Simulation summary

When Y₃N₂ [No. 166] is calculated with DFT (r2SCAN), the DOS near E_F (about ±0.4 eV) is 0.580 states/eV per atom.
When a neutral Sn monovacancy (VSn) in CuAuSn [No. 216] (simulation box of 24 atoms) is calculated with DFT (r2SCAN) (remark: doubtful), the DOS near E_F (about ±0.4 eV) is 0.366 states/eV per atom.
When Cu7P [Fm-3m] is calculated with PBEsol+D3(BJ), the DOS near E_F (about ±0.4 eV) is 0.286 states/eV per atom.
When a neutral Al monovacancy (VAl) (next to 4 Cu) in Pt₃Cu₂Al₁₀ [No. 139] (simulation box of 30 atoms) is calculated with r2SCAN+SOC, the DOS near E_F (about ±0.4 eV) is 0.371 states/eV per atom.
When Ti₅C₄O [No. 166] is calculated with hybrid DFT (HSE06), the DOS near E_F (about ±0.4 eV) is 0.292 states/eV per atom.
When Ca incorporated on the Mg sublattice (CaMg) in BaMg₂Ag₄ [No. 139] (1 of 8 replaced) is calculated with r2SCAN+SOC, the DOS near E_F (about ±0.4 eV) is 0.377 states/eV per atom.
We ran DFT (PBEsol) on In4Ga2P3Sb3 [P1] and found that its DOS near E_F (about ±0.4 eV) is 0.075 states/eV per atom.
When PdPt₄Ag₃ [No. 38] is calculated with DFT (r2SCAN), the DOS near E_F (about ±0.4 eV) is 0.720 states/eV per atom and the ΔH_mix relative to Pt₅Ag₃ (Amm2) and Pd₅Ag₃ (Amm2) is -5.582 meV/atom.
When TiAuAl2 [P4/mmm] is calculated with v2-sregTM, the DOS near E_F (about ±0.4 eV) is 0.474 states/eV per atom.
We ran MS-B86bl on HfTi₃Pd₂ [No. 99] and found that its DOS near E_F (about ±0.4 eV) is 0.714 states/eV per atom.
When ZrTa₂ [No. 227] is calculated with DFT (r2SCAN), the DOS near E_F (about ±0.4 eV) is 1.836 states/eV per atom.
When Cu incorporated on the Ir sublattice (CuIr) (site 1 of 3) in Ir₃PtGe₄ [No. 6] (1 of 12 replaced) is calculated with rev-vdW-DF2, the DOS near E_F (about ±0.4 eV) is 0.264 states/eV per atom.